With r2SCAN meta-GGA, we obtain for Mg3Zn3S4Te2 (space group P3m1) a lattice parameter along the a axis of 4.062 angstrom and a c of 20.30 angstrom.
Calculations on tetragonal Al5Ni2Ta (space group I4/mmm) with r2SCAN meta-GGA yield a lattice parameter along the a axis of 3.939 angstrom, a c of 14.16 angstrom, a volumetric mass density of 6.550 g/cm³, a mean nearest-neighbour distance of 2.500 angstrom and a smallest interatomic separation of 2.405 angstrom.
Calculations on tetragonal CuRh (space group P4/nmm) with r2SCAN meta-GGA yield a lattice parameter along the a axis of 2.689 angstrom and a c of 7.033 angstrom.
With DFT (PBEsol), we obtain for substitutional Mo on the Fe site (site 1 of 4) in tetragonal Fe4MnNi4Pd (space group P4mm) (25% Mo) a lattice parameter along the a axis of 2.570 angstrom, a c of 17.90 angstrom, an avg. dopant–NN distance (12 neighbors) of 2.613 angstrom and a relative change in volume per atom of 3.528 %.